Computed values

With r2SCAN, we obtain for the (10-10) surface of CdCo2F6 in P-31m (17.9 Å film) a magnetic moment of 0.67 μB per atom.
With HSE06, we obtain for Re substituting for V in D022 VAl3 in I4/mmm (1 in 9) a substitution energy of 0.57 eV.
Calculations on Sn substituting for Cu (site 2 of 3) in Sr4Cu3Ga in Pmm2 (1 in 12) with HSE06 (remark: doubtful: it includes the strain energy of another functional's geometry) yield a substitution energy of -1.45 eV.
With LAK, we obtain for Sn substituting for As in ScAsO3 in R3m (1 in 7) a total spin magnetic moment of the cell of 1 μB and a largest atomic spin magnetic moment of 0.382 μB.
With r2SCAN+rVV10, we obtain for the (10-11) surface of Ti in P6/mmm (6.8 Å film) a specific surface energy of 2.41 J/m^2. Measurements on Ti (P63/mmc) find a mean surface energy of 1.7 J/m².
With PBEsol, we obtain for a (110)-oriented surface of tetragonal RuIr2Co in P4/mmm, no. 123 (film thickness 5.7 Å) a density of states within about 0.2 eV of the Fermi energy of 1.447 states/eV per atom and a largest atomic spin magnetic moment of 1.365 μB.
With r2SCAN, we obtain for a (100)-oriented surface of tetragonal ordered Mg0.5Zn0.5O in P-4m2, no. 115 (film thickness 4.9 Å) a specific surface energy of 1.37 J/m^2.
Calculations on WMo10 in C2/m with r2SCAN yield a density of states within about 0.4 eV of the Fermi energy of 0.589 states/eV per atom.
With r2SCAN, we obtain for the Si_O defect (site 1 of 2) in rhombohedral BaNi4O8 in R-3m, no. 166 (sublattice concentration 1/16) (remark: doubtful: a label or description may not fit the structure that was computed) a mean distance between the dopant and its 3 nearest neighbours of 1.630 angstrom.
With MACE-MPA-0 (machine-learned potential), we obtain for monoclinic TaNb2W8 in C2/m, no. 12 a volume per atom of 16.6 Å^3/atom.
With PET-OMat-S (machine-learned potential), we obtain for a (11-20)-oriented surface of rhombohedral K3LaBr6 in R-3, no. 148 (film thickness 12.4 Å) a specific surface energy of 0.18 J/m^2.
Calculations on the Al_In defect in hexagonal Sc3Rh2In3 in P-62m, no. 189 (sublattice concentration 1/9) with PBEsol yield a density of states within about 0.4 eV of the Fermi energy of 0.626 states/eV per atom.
Calculations on trigonal Ru3RhPt2 in P3m1, no. 156 with HSE03 yield a density of states within about 0.2 eV of the Fermi energy of 0.856 states/eV per atom.
With HISS+SOC, we obtain for the (100) surface of Ag2Sn in I4/mmm (3.6 Å film) a work function Φ of 4.27 eV.
With PBEsol, we obtain for a (110)-oriented surface of cubic MgAgSn in F-43m, no. 216 (film thickness 4.6 Å) (remark: doubtful) a work function Φ of 4.21 eV.
Calculations on tetragonal HfVN2 in P4/mmm, no. 123 with SevenNet-l3i5 (machine-learned potential) yield a volume per atom of 10.5 Å^3/atom.
Calculations on the Cr_Mn defect in monoclinic Mn2SCl2 in C2/m, no. 12 (sublattice concentration 1/12) with r2SCAN+rVV10 yield a cell parameter a of 6.282 angstrom, a length of lattice vector b of 3.661 angstrom, a lattice constant c of 8.795 angstrom, a mean distance between the dopant and its 6 nearest neighbours of 2.532 angstrom and a relative change in volume per atom of -0.169 %.
Calculations on the neutral V_Ta defect in hexagonal TiTa2AlC2 in P63/mmc, no. 194 (48-atom host supercell) with r2SCAN yield a density of states within about 0.4 eV of the Fermi energy of 0.291 states/eV per atom.
With PBEsol, we obtain for the Al_Mo defect (site 3 of 3) in a sheet of W2Mo3S2Se8 (sublattice concentration 1/6) a work function Φ of 5.10 eV.
With r2SCAN, we obtain for a (110)-oriented surface of tetragonal Mg4Pd5Au in P4/mmm, no. 123 (film thickness 6.8 Å) a work function Φ of 4.32 eV.
With r2SCAN, we obtain for Cl substituting for S (site 2 of 6) in a sheet of W4MoS6Te4 (1 in 18) a calculated HOMO-LUMO gap of 0.000 eV.
With MACE-MPA-0 (machine-learned potential), we obtain for the Ir_Cu defect in cubic Mg2NiCu in Fm-3m, no. 225 (sublattice concentration 1/8) a substitution energy of -0.65 eV.
With Hartree-Fock, we obtain for the neutral Al_As defect in orthorhombic ordered AlP0.5As0.5 in Pca21, no. 29 (32-atom host supercell) a calculated largest energy gap near the Fermi level of 5.611 eV and a calculated HOMO-LUMO gap of 5.611 eV.
Calculations on cubic Ba3Pd4Zn4 in I-43m, no. 217 with HSE06 yield a density of states within about 0.4 eV of the Fermi energy of 0.477 states/eV per atom.